Simulation summary

Ga2AlN3 [Immm], +1% [001] uniaxial strain; DFT-r2SCAN; a: 2.949 Å; lattice parameter b: 4.142 Å; c-axis length: 8.929 Å; crystallographic density Dx: 6.347 g/cm3; mean NN distance: 2.064 Å; distance from nitrogen to the closest atom in its first coordination shell: 2.056 Å